| Formula | Symmetry | Case | measured | Method | Remark | Result |
|---|---|---|---|---|---|---|
| InMnV6 | Pm-3, cubic | v_In[0] center, vs. pure elements, 32 atoms/cell | - | vdW-DF-cx | doubtful: it includes the strain energy of another functional's geometry | formation energy 2.91 eV |
| Zr2Hf | Cmcm, orthorhombic | (001) slab, 12.7 Å thin film | - | GAM | - | workfunction 4.12 eV |
| Hf4TiN5 | I4/m | (001) surface, 4.5 Å film | - | PBEsol | - | mean density of states in a window of roughly ±0.2 eV centred on E_F 0.550 states/eV per atom |
| Ga2In5As7 | P1, triclinic | V_Ga[0] center (site 2 of 2), vs. pure elements, 28 atoms/cell | - | PBEsol | - | formation energy 3.12 eV |
| Pb3SeTe2 | Pmmn, orthorhombic | (100) slab, 8.9 Å thin film | - | PBEsol | - | specific surface energy 0.33 J m-2 |
| SrCd2Ge2 | I4/mmm | - | a = 4.56, c = 11.63 Å (ThCr2Si2 type, X-ray diffraction), density = 6.28 g/cm³ (ThCr2Si2 type, X-ray density, X-ray diffraction) | r2SCAN | - | lattice parameter a 4.542 Å; unit-cell edge length c 11.60 Å; density 6.354 g/cm3; average nearest-neighbor distance 2.821 Å; minimum distance between any two atoms 2.530 Å |
| CuPt14Ta | P4/mmm, tetragonal | - | - | HSE06 | - | heat of formation -0.30 eV atom⁻¹ |
| Bi2Sb2STe5 | - | neutral Sb-on-Te antisite (site 1 of 5) in a sheet, 20-atom cell, from the pure elements | - | PBEsol | - | formation energy 1.10 eV |
| Ti4GeN3 | P63/mmc, hexagonal | - | - | r2SCAN+SOC | - | heat of formation -1.63 eV atom⁻¹ |
| Ta2MoAlN2 | P21/m | - | - | optB88-vdW | - | mean density of states in a window of roughly ±0.4 eV centred on E_F 0.383 states/eV per atom |
| Pt2MoS5Te | Cm, monoclinic | - | - | rev-vdW-DF2 | - | volume per atom 20.8 Å³/atom |
| Zr5C3N2 | R-3m | neutral N vacancy, 40-atom cell, from the pure elements | - | PBEsol | - | formation energy 3.29 eV |
| Al4Ag2Ni | I4mm, tetragonal | (100) slab, 5.7 Å thin film | - | PBEsol | doubtful: the cells may differ in a second way, such as a distortion that only some of them made, so their differences needn't come from the stated change | mean density of states in a window of roughly ±0.2 eV centred on E_F 0.366 states/eV per atom |
| CaZrGeO5 | P-1 | - | - | r2SCANh | - | theoretical largest E_g near the Fermi energy 5.492 eV; theoretical HOMO-LUMO energy gap ΔE_HL 5.492 eV |
| Cu5Mo | P4/mmm, tetragonal | (110) slab, 5.4 Å thin film | - | PBEsol | doubtful | mean density of states in a window of roughly ±0.2 eV centred on E_F 0.726 states/eV per atom |
| Si6C | R3m | Al substituting for C (site 1 of 2), 1 in 8 | - | r2SCAN | - | mean density of states in a window of roughly ±0.4 eV centred on E_F 0.120 states/eV per atom |
| BiIn | Pmmn, orthorhombic | (010) slab, 8.5 Å thin film | - | r2SCAN | - | mean density of states in a window of roughly ±0.2 eV centred on E_F 0.608 states/eV per atom |
| SnNaF2Cl | P21/m, monoclinic | - | - | PET-MAD-S 1.6 (machine-learned potential) | - | volume per atom 19.2 Å³/atom |
| In6AlSb7 | R3 | neutral Sb vacancy (site 3 of 3), 42-atom cell | - | HSE06 | doubtful | theoretical largest E_g near the Fermi energy 0.551 eV; theoretical HOMO-LUMO energy gap ΔE_HL 0.000 eV |
| SnSi7 | P21/m, monoclinic | - | - | GFN1-xTB (tight binding) | - | mean density of states in a window of roughly ±0.4 eV centred on E_F 0.158 states/eV per atom |
| SnAu2SrSeS3 | P1, triclinic | - | - | PET-MAD-S 1.6 (machine-learned potential) | doubtful: the cell and its end members may not have kept one structure | mixing enthalpy with respect to I222 SrAu2SnSe4 and I222 SrAu2SnS4 0.171 meV per atom |
| HgMgTe2 | I-42d, tetragonal | (110) slab, 6.8 Å thin film | - | HSE06 | - | valence band maximum below the vacuum level 5.77 eV |
| Ga2InBAs4 | R3m, rhombohedral | - | - | r2SCAN | - | heat of formation -0.14 eV atom⁻¹ |
| PtCoIr2 | P4mm, tetragonal | (110) slab, 5.7 Å thin film | - | PBEsol+DMFT | - | long-time d-shell moment in the paramagnet (maximum over sites) 0.974 μB; largest equal-time local magnetic moment of any d shell 1.711 μB; quasiparticle mass renormalization 1.679 |